{"formula": "the reaction SiH2OC(CH3)(CHC(CH3)(O))* → acac* + SiH2* on Ir(100)", "case": "acac: acetylacetonate", "xc": "harmonic transition-state theory on rev-vdW-DF2", "remark": "this method missed its lab check on barriers; the saddle is mainly another motion than the bond's breaking; further bonds break past the saddle", "lg(k_fwd/s⁻¹) at 200 °C": 11.1, "lg(k_fwd/s⁻¹) at 300 °C": 11.4, "lg(k_fwd/s⁻¹) at 400 °C": 11.6, "log10 kb (s⁻¹ per site, unit coverages) at 300 °C": 10.4}
{"formula": "periclase (magnesia)", "case": "Y_Mg, defect charge of +1", "xc": "PBEsol (partly with r²SCAN force constants) + T-matrix", "remark": "not checked against measurements; the defect's scattering is probably a little low; a charged defect's resonance can depend on the cell's size", "first (lowest) phonon-scattering resonance frequency, from phase shifts, whether sharp or broad [THz]": 5.4}